First-principles data

compound	space group	case	theory	remark	²⁷Al isotropic hyperfine coupling constant [MHz]	axial part b of the aluminum-27 hyperfine interaction (A∥ = A_iso + 2b) [MHz]
wurtzite AlN	P63mc	Se on N's site, charge 0, spin 1/2, about Cs symmetry, nucleus: Al with 3 N at 1.88 to 1.89 Å, 1 Se at 2.36 Å and 2 Al at 2.62 to 2.64 Å, with the most spin	DD-PBE0 on HSE06 geometries	the isotropic part lacks core polarization	262	30.3
α-aluminum(III) oxide	-	substitutional carbon impurity at the oxygen site adjacent to interstitial copper (C(O)–Cu(i)), charge 0, spin 1/2, about C1 symmetry, nucleus: Al with 5 O at 1.84 to 2.12 Å, 1 C at 1.93 Å and 1 Cu at 2.21 Å, 2.21 Å from the atom with the most spin	PBEsol on HSE06 geometries	the isotropic part lacks core polarization	15.3	2.87